We ran r2SCAN+rVV10 shifted to the HSE06 gap on C26H34Br2N2 (P-1) and found that its refractive index at 589 nm (at 27° from b) is 1.59, its refractive index at 589 nm (at 38° from a) is 1.75 and its refractive index at 589 nm (at 39° from c) is 1.86.